{"compound": "Li2SiO3", "space_group": "Cmc21", "method": "HSE06 hybrid DFT", "formation energy [eV/atom]": -2.63, "lab value": "formation enthalpy -1648.1 kJ/mol (298 K)"}
{"compound": "RaB2S4", "space_group": "I4", "method": "r²SCAN+rVV10", "formation energy [eV/atom]": -1.10}
{"compound": "Ca4Si9O19F6", "space_group": "P2", "method": "r2SCAN meta-GGA", "formation energy [eV/atom]": -3.30}
{"compound": "Cs2Pd3Si3", "space_group": "C2", "method": "r²SCAN+rVV10", "formation energy [eV/atom]": -0.41}
{"compound": "LaInS2", "space_group": "R-3m", "method": "optB86b-vdW", "formation energy [eV/atom]": -1.50}
{"compound": "La2ThO4I2", "space_group": "I4/mmm", "method": "r²SCAN+D4", "formation energy [eV/atom]": -3.47}
{"compound": "Li2CaF4", "space_group": "I4/mmm", "method": "r2SCAN meta-GGA", "formation energy [eV/atom]": -3.57}
{"compound": "Na2TiWO6", "space_group": "R3", "method": "DFT (PBE)", "formation energy [eV/atom]": -2.40}
{"compound": "GaSi2P", "space_group": "R3m", "method": "r2SCAN meta-GGA", "formation energy [eV/atom]": -0.23}
{"compound": "NaMnBi", "space_group": "P4/nmm", "method": "r²SCAN+rVV10", "formation energy [eV/atom]": -0.34}
{"compound": "LuTh2Si6", "space_group": "P6/mmm", "method": "r2SCAN meta-GGA", "formation energy [eV/atom]": -0.55}
{"compound": "NaScO2", "space_group": "Fddd", "method": "r2SCAN meta-GGA", "formation energy [eV/atom]": -3.09}
{"compound": "BPS4", "space_group": "I222", "method": "r²SCAN+rVV10", "formation energy [eV/atom]": -0.35}
{"compound": "SrIn4PbTe2", "space_group": "Cmcm", "method": "r²SCAN+rVV10", "formation energy [eV/atom]": -0.58}
{"compound": "Ba3MgTa2O9", "space_group": "P-3m1", "method": "r²SCAN+rVV10", "formation energy [eV/atom]": -3.38}
{"compound": "YAl3B2", "space_group": "P6/mmm", "method": "DFT (PBEsol)", "formation energy [eV/atom]": -0.08}